Q: What does DFT (LDA) give for C at the N position (C_N) in Zr3AlN2 (P63/mmc, #194) (1 out of 12)?
A: The density of states within about 0.4 eV of the Fermi level is 0.461 states/eV per atom.